Ag substituting for Al at the coincidence interface of Al-terminated θ-CuAl2(001) with two sheets of graphene, lowest-energy site, 1 solute per 1.08 nm², 3:20 surface-cell match, 15° rotation, graphene strained 3.5% and -0.4%; r2SCAN+rVV10 (remark: an idealized interface, with no sites tried inside the graphene); d_min(Ag-Cu) at the Ag solute 2.62 Å; d_min(Ag-Al) at the Ag solute 2.65 Å; d_min(Ag-C) at the Ag solute 3.27 Å; Q_Bader(Ag solute) -0.41 e; Voronoi volume of the Ag solute 20.6 Å3
Ta_Ru substitutional defect in amorphous Ru₇₂B₂₈, arithmetic mean over sites; r²SCAN (remark: not checked against measurements; a learned potential made the glass; some hops differ from the host atom's; only 2 sites gave a value; sites were chosen for an easy hop of the host's atom); E_b(solute–V_Ru), neighbouring pair, positive for attraction 0.22 eV